Computed values

Formula & Space group & Case & Theory & Mean density of states in a window of roughly ±0.2 eV centred on E_F [states/eV per atom] \\
\hline
La3CoAl3Si2 & - & (10-10) slab, approximately 12 Å thick, indexed in the unit cell of the ordered structure & r2SCAN & 0.562 \\
tetragonal Ag4Al5 & I4/mmm, no. 139 & (100)-oriented surface, 12.8 Å thick film & LDA & 0.338 \\